First-principles data

formula  space group  case  theory  remark  result
Al3Ga3S6TeSe2  Cm  (001)-plane biaxial strain: +3%, cell clamped out of plane  LDA  -  effective mass of electrons 0.23 mₑ
r-TiAl2  -  ε_biax = -0.75% in the (001) plane  PET-OMAD-S (machine-learned potential)  -  strain energy per atom 1.093 meV/atom; mean in-plane stress σ∥ (positive = tensile) -1.659 GPa
Cu2Pb3Se3Te2  R-3m  -  PET-OMat-S (machine-learned potential)  without LO-TO splitting  highest phonon wavenumber at q = 0 (without LO–TO splitting) 145 cm^-1
HfTaSeTe3  Pm  ε_biax = -1% in the (001) plane  r2SCAN+rVV10  -  average volume per atom 27.1 Å^3/atom
KGaOSe  Pmm2  -  r2SCAN+D4  -  DOS near EF (about ±0.2 eV) 0.144 states/eV per atom
Ru4CuGa5  P4/mmm  -  GGA-PBEsol  -  formation energy per atom -0.28 eV per atom
Co2Cu4Al  C2/m  ε_biax = -3% in the (001) plane  GGA-PBEsol  -  largest Co–ligand distance in the first coordination shell 2.824 angstrom; strain component in the direction normal to (001) 3.311 %
Ta3Ti3WIr5  Cmm2  under an applied pressure of 2.5 GPa  r²SCAN  -  DOS near EF (about ±0.4 eV) 0.599 states/eV per atom
NaAg2PS4  I-42m  -  HSE06@PBE  -  calculated minimum direct band gap 3.156 eV
Ag2Cu4Pt  Imm2  -  EAM (force field)  -  min. optical phonon freq. at Γ (imag. as negative) 43.99 cm^-1
C2H6Cd  P21/c  under an applied pressure of 2 GPa  HSE06+D3  -  largest Cd–ligand distance in the first coordination shell 2.129 angstrom; ΔV/V0 -15.46 %
BaCa2CdSi2O8  P-3m1  -  DD-PBE0  -  calculated bandgap 6.75 eV